DFT results

crystal  space group  case  theory  remark  result
monoclinic hafnium oxide  P2₁/c, No. 14  Al incorporated on the Hf sublattice next to N incorporated on the O sublattice, C1-symmetric defect at the 3-fold O site, q = +2  PBEsol at r²SCAN's lattice  -  mean N–O distance (defect N to 2 O neighbours) 1.437 Å
amorphous InGaZnO4  -  Ga atom (neighbours O at 1.78, 1.85 and 1.87 Å; H at 1.63 Å; nearest metal Zn at 2.87 Å; 1.63 Å from the defect) at an O vacancy holding one H (charge +1; as H on metal; the missing O was bonded to 2 In, 1 Ga and 1 Zn; nearest metals Ga at 1.7 Å, In at 2.4 Å, Zn at 2.6 Å, In at 2.8 Å and Zn at 3.2 Å)  LAK on r²SCAN geometries  such values missed their lab check; a learned potential made the glass  gallium-71 quadrupolar coupling C_Q 10.8 MHz; quadrupolar asymmetry 0.60
amorphous In-Ga-Zn oxide (In:Ga:Zn = 5:1:6)  -  In atom (with a share of the trapped electrons; neighbours O at 2.15, 2.17, 2.18, 2.22 and 2.29 Å; nearest metal In at 2.94 Å; 1.89 Å from the defect) at an O vacancy holding one H (charge -1; as H on metal; the missing O was bonded to 2 In and 2 Zn; nearest metals In at 1.6 Å, In at 1.9 Å, In at 2.5 Å, Zn at 2.5 Å and Zn at 2.8 Å)  HSE06 ΔSCF on r²SCAN geometries  not checked against measurements; a learned potential made the glass; it may ionize in a larger cell; metals trap two of the electrons, and in HSE06 such forms are almost never as stable as charge +1; includes a lasting rearrangement of the glass; without the cell's charged background, about 0.2 eV higher per unit of positive charge  In 3d binding energy relative to the average for indium in the defect-free film -0.60 eV
acetylacetone (enol) adsorbed on hydroxylated bixbyite In2O3(111), with 3.4 bridging OH per nm²  -  molecular adsorbate, areal density 0.56 nm⁻²  HSE06-D3//r²SCAN+rVV10  not checked against measurements; at best metastable, as a reacted form is lower in r2SCAN+rVV10; a bond of the surface opens  adsorption energy (negative if bound) -1.31 eV
reaction RhCl* + H* → Rh* + HCl* on Rh(111)  -  -  optB88-vdW//rev-vdW-DF2  this method puts whole depositions too far uphill  reaction energy E_rxn, non-interacting separate adsorbates 1.47 eV
gaseous FeF2(CO)4  -  name: tetracarbonyldifluoroiron  PBE0-D3(BJ)//ωB97X-D3(BJ)  a ground state's spin is unsure  E_el(S = 2) − E_el(S = 0) 0.13 eV
transition state in the aqueous cleavage of the Si-O bond of Si(CH3)3-OSiH3 (a cluster model of a low-k organosilicate) by H3PO4 with H3O⁺  -  3 further explicit waters, etchant at 1 mol/L, its parts already together, direct path with no adduct; at this point: Si-O forms, Si-O breaks and 2 H transfers  B3LYP-D4/C-PCM  -  Si–O distance to the leaving group 1.899 Å; abs(ν_imag) 104 1/cm; forming Si–O bond distance 2.309 Å; attack angle relative to the bond to the leaving group 179 degrees
rutile TiO2 with 1 In for Ti and 1 P for Ti in 8 formula units  -  lowest arrangement found, stress-free, space group Cm, the ideal rutile cell's axes a ≤ b  DFT-PBEsol  not checked against measurements; undoped rutile TiO2 comes out much too soft; includes local shifts around the defects  average a-axis polar displacement of titanium atoms 0.041 Å; site-averaged Ti polar displacement δ_b 0.041 Å; average polar shift of Ti in the c direction 0.036 Å